Simulation summary

DFT-HSE06 gives rock-salt YN (Fm-3m) an orientationally averaged effective hole mass (harmonic average) of 0.373 mₑ.
SCAN+rVV10 predicts that trigonal SrSnTeO6 (#149) has an orientationally averaged effective hole mass (harmonic average) of 4.300 mₑ.
DFT-PBEsol gives orthorhombic FeAsO4 (#31) (remark: not the ground state; doubtful: the gap is so narrow that the bands may be inverted) an orientationally averaged effective hole mass (harmonic average) of 1.292 mₑ.
DFT (LDA) gives tetragonal ordered Cd0.2Zn0.8S0.2Se0.8 (#119) an orientationally averaged effective hole mass (harmonic average) of 0.196 mₑ.
DFT-r2SCAN predicts that monoclinic MgAgInSe2S (#8) has an orientationally averaged effective hole mass (harmonic average) of 0.900 mₑ, a VRH shear modulus G of 15.18 GPa, a VRH-averaged elastic modulus E of 41.57 GPa, a mixing energy relative to MgAgInSe3 and MgAgInS3 in the Cm structure of 11.83 meV per atom, a Hill-averaged Poisson ratio of 0.369 and a longitudinal sound velocity v_l (polycrystalline) of 3.979 km/s.
DFT-r2SCAN predicts that LaY2ScO6 (Cm) has an orientationally averaged effective hole mass (harmonic average) of 1.185 mₑ.
HSE12s gives a two-dimensional crystal of monoclinic ordered GaSe0.5S0.5 (#6) (1 layer thick) (remark: doubtful) an orientationally averaged effective hole mass (harmonic average) of 3.062 mₑ.
rMS-RPBEl predicts that rhombohedral NaLiTiTeO6 (#146) has an orientationally averaged effective hole mass (harmonic average) of 3.919 mₑ.
rVV10 predicts that monoclinic CuGeO3 (#12) (remark: not the ground state; doubtful) has an orientationally averaged effective hole mass (harmonic average) of 2.204 mₑ.
DFT-PBEsol gives orthorhombic ordered BaS0.2Se0.8 (#71) an orientationally averaged effective hole mass (harmonic average) of 0.479 mₑ, a VRH shear modulus G of 23.37 GPa, a VRH-averaged elastic modulus E of 58.99 GPa, a Hill-averaged Poisson ratio of 0.262 and a longitudinal sound velocity v_l (polycrystalline) of 3.812 km/s.
TASK gives tetragonal NaHg2GaO4 (#121) an orientationally averaged effective hole mass (harmonic average) of 0.702 mₑ.
DFT-PBEsol predicts that Ba3Hf2MnO9 (P-3m1) has an orientationally averaged effective hole mass (harmonic average) of 2.483 mₑ, a highest spin magnetic moment among all atomic sites of 2.668 μ_B, a magneto-crystalline anisotropy energy per atom (positive values indicate an easy axis) of 0.001 meV per atom, a magneto-crystalline anisotropy energy (MAE) per volume (positive values favour an easy axis) of 0.010 MJ/m³ and an orbital magnetic moment of the most magnetic element of -0.029 μ_B.
DFT-r2SCAN gives monoclinic Ba2CaGeTe4 (#10) an orientationally averaged effective hole mass (harmonic average) of 0.499 mₑ.
r2SCAN+D3(BJ) predicts that monoclinic TeS2 (#5) (remark: doubtful: it relaxed to a cell whose proportions differ from the given one's by over 8%) has an orientationally averaged effective hole mass (harmonic average) of 0.463 mₑ.
TASK predicts that monoclinic ordered Cd0.25Zn0.5Hg0.25Se0.75Te0.25 (#8) has an orientationally averaged effective hole mass (harmonic average) of 0.265 mₑ.
rVV10 gives a two-dimensional crystal of monoclinic NiC4N2H8O4 (#12) (1 layer thick) (remark: doubtful) an orientationally averaged effective hole mass (harmonic average) of 1.082 mₑ.
r2SCAN+D3(BJ) predicts that InAlCl6 (C2) has an orientationally averaged effective hole mass (harmonic average) of 2.143 mₑ.
DFT-r2SCAN predicts that Mg4ZrTi3O12 (P-1) has an orientationally averaged effective hole mass (harmonic average) of 0.810 mₑ.
DFT (LDA) predicts that monoclinic Ga5N3As2 (#5) has an orientationally averaged effective hole mass (harmonic average) of 0.127 mₑ.
DFT-PBEsol predicts that K2PtSb2 (Cmcm) (remark: doubtful) has an orientationally averaged effective hole mass (harmonic average) of 1.692 mₑ.
r2SCAN+D3(BJ) predicts that trigonal HfZr2S6 (#162) has an orientationally averaged effective hole mass (harmonic average) of 0.793 mₑ.
DFT-r2SCAN gives tetragonal Ga2GeTe (#122) an orientationally averaged effective hole mass (harmonic average) of 0.099 mₑ.
DFT-r2SCAN predicts that triclinic Al2NP (#1) (remark: doubtful) has an orientationally averaged effective hole mass (harmonic average) of 0.478 mₑ.
DFT-r2SCAN gives monoclinic SrMg5Se2S4 (#5) an orientationally averaged effective hole mass (harmonic average) of 0.542 mₑ and a mixing energy relative to SrMg5Se6 and SrMg5S6 in the C2/m structure of 11.09 meV per atom.
DFT-r2SCAN predicts that monoclinic Y2ScIn3Se6 (#12) has an orientationally averaged effective hole mass (harmonic average) of 0.224 mₑ.
LAK gives orthorhombic ordered Cd0.5Hg0.5S0.25Se0.75 (#38) an orientationally averaged effective hole mass (harmonic average) of 0.147 mₑ.
DFT-r2SCAN gives orthorhombic ordered In0.8Ga0.2P0.8As0.2 (#44) an orientationally averaged effective hole mass (harmonic average) of 0.175 mₑ.
DFT-r2SCAN gives monoclinic ordered CaZn0.5Cd0.5As0.75P0.25 (#6) an orientationally averaged effective hole mass (harmonic average) of 0.654 mₑ and a mixing energy relative to Ca2ZnCdP2 and Ca2ZnCdAs2 in the P2/m structure of 3.913 meV per atom.
r2SCAN+D3(BJ) predicts that a two-dimensional crystal of monoclinic InRhF6 (#12) (3-layer stack) has an orientationally averaged effective hole mass (harmonic average) of 5.147 mₑ.
EV93 predicts that Si3GeS4 (C2) has an orientationally averaged effective hole mass (harmonic average) of 0.447 mₑ.
DFT-PBEsol predicts that monoclinic Mg2Cd4S4TeSe (#8) has an orientationally averaged effective hole mass (harmonic average) of 0.354 mₑ, a VRH shear modulus G of 16.22 GPa, a VRH-averaged elastic modulus E of 44.27 GPa, a highest Γ-point phonon frequency of the simulation cell of 348.2 1/cm, a mixing energy relative to MgCd2S2Te and MgCd2S2Se in the Imm2 structure of 2.473 meV per atom and a Hill-averaged Poisson ratio of 0.364.
r2SCAN+D3(BJ) predicts that a sheet of ZrPtSSe3 (Cm) (2 layers) (remark: doubtful) has an orientationally averaged effective hole mass (harmonic average) of 0.361 mₑ.